[PBEsol] (0001) face of beta-Si3N4 carrying 6.0 NH2 sites and 6.0 NH sites per nm², band of the scissor of NH2 bonded to Si (mixed with the scissor of NH2 bonded to Hf; scissor of NH2 bonded to Hf and Si; 4 modes per cell) at the reacting site after the step N-HfCl(NH2)2* + NH3 → N-Hf(NH2)3* + HCl (earlier: HfCl4 binds at N-H and loses Cl as HCl, then NH3 replaces the grafted group's Cl with NH2, releasing HCl (twice)), lateral cell size 1.5 nm² (remark: not checked against measurements; the product may have lower forms): out-of-plane IR intensity per cell = 78 km/mol
[HSE06] monoclinic ZrO2 (P21/c), Os on Zr's site, charge +2, spin 1, about C1 symmetry, nucleus: O with 1 Os at 1.98 Å and 2 Zr at 2.13 Å, 1.98 Å from the atom with the most spin: p-orbital spin population in the atom's PAW sphere = 0.031 electrons
[HSE06 on r2SCAN geometries] amorphous 1:3:6 indium-gallium-zinc oxide, Ga atom (bonded to 4 O; 3.58 Å from the defect) at interstitial H (charge +1; as a hydroxyl; nearest metals Zn at 2.4 Å, Zn at 2.4 Å, Zn at 2.6 Å, Ga at 2.8 Å and Zn at 2.8 Å) (remark: such values missed their lab check; a learned potential made the glass; includes a lasting rearrangement of the glass): ⁷¹Ga C_Q = 28.2 MHz
[r2SCAN+rVV10//rev-vdW-DF2] the reaction AlH(CH3)2* → Al(CH3)2* + H* on Al-terminated RuAl(100) precovered with 11.2 CO per nm², 1.07 nm² cell (remark: the same calculation in rev-vdW-DF2 missed its lab check on clean surfaces' barriers; the layer rearranges into a higher form than its reference, and a lower one may exist; an adsorbed state may be short-lived; the surface itself rearranges): activation barrier for the back reaction starting from separately adsorbed products = 1.01 eV
[r2SCAN] near-interface Si dangling-bond defect backed by one Si and two O in SiO2 on Si(001) (model 2), 0.9 Å into the amorphous SiO2 from interface 1, total charge 0, reaction: Si-F + H2O → Si-OH + HF (remark: one path at one site in one model; the products have a lower arrangement; not checked against measurements): final-state energy relative to the isolated neutral passivated site and gas-phase H2O = 0.17 eV
[LAK with a full core hole on r2SCAN geometries] a-In-Zn-O (cation ratio In:Zn = 2:1), O atom (neighbours In at 2.02 Å (which has 5 O), In at 2.10 Å (6 O), In at 2.13 Å (6 O)), defect-free, melt-quenched sample 7, broadened by 1 eV, energy scale aligned to the experimental peak of ZnO (remark: such values missed their lab check; a learned potential made the glass): O K-edge onset energy (σ = 0.25 Mb) = 531.36 eV, O K-edge absorption centroid position in the 528–548 eV window = 538.23 eV, O K-edge XAS peak position (1st of 2 peaks) = 533.2 eV, O K-edge NEXAFS peak energy (2nd peak out of 2) = 537.5 eV
[r2SCAN] ideal, defect-free fcc Cu, T = 0 K, uniaxial strain along the (321) normal, lateral lattice fixed and shear held at zero, smallest cell, slip excluded (remark: not checked against measurements): theoretical strength σ_th (maximum normal stress in tension) = 22.4 GPa
[PBEsol] (001)-oriented Si0.5Ge0.5 (2×1 surface, H-capped apart from the active site), band of the antisymmetric Ge-H stretch of GeH3 bonded to Si (4 modes per cell) at the reacting site after the step Ge2H6(g) → GeH3* + GeH3* (at the two atoms of one dimer (bare Si and bare Si)), lateral cell size 2.5 nm² (remark: the product may have lower forms): average length of the bonds undergoing the stretching vibration = 1.537 Å